Calculated properties

Q: What does r2SCAN+rVV10 give for YLiTe$_2$ (P-3m1)?
A: The ΔE$_f$ is -1.53 eV atom⁻¹.

Task: estimate the r²SCAN result for the (001) VYSi surface (P4/nmm).
Answer: specific surface energy 0.84 J/m²

Task: estimate the r²SCAN result for the (100) Mo$_2$N$_3$ surface (C2/m).
Answer: specific surface energy 2.65 J/m²

Q: What does RPBE give for the (11-21) surface of NiRhSi (P-62m)?
A: The DFT-RPBE adsorption energy E$_{ads}$ of C is 2.38 eV.